Simulation summary

gas-phase electron-impact dissociative ionization PbH2 + e⁻ → H⁺ + PbH + 2e⁻ | r²SCAN-D4//ωB97X-D3(BJ) (remark: not checked against measurements) | thermodynamic threshold energy at 0 K: 15.72 eV
gas-phase electron-impact dissociative ionization HfBr2 + e⁻ → Br⁺ + HfBr + 2e⁻ | CCSD(T)//ωB97X-D3(BJ) (remark: not checked against measurements; includes a large, rough spin-orbit shift) | thermodynamic threshold energy at 0 K: 16.18 eV
production of OH⁻ plus Al(OH) by dissociative attachment of a free electron to vapor-phase Al(OH)2 | ωB97M-V//ωB97X-D3(BJ) (remark: not checked against measurements) | thermodynamic threshold energy at 0 K: 1.46 eV
the gas-phase dissociative ionization e⁻ + acac → CH3C(O)CHCO + CH3⁺ + 2 e⁻, parent molecule: the neutral radical of the acetylacetonato ligand | r²SCAN-D4//ωB97X-D3(BJ) (remark: not checked against measurements) | thermodynamic threshold energy at 0 K: 11.27 eV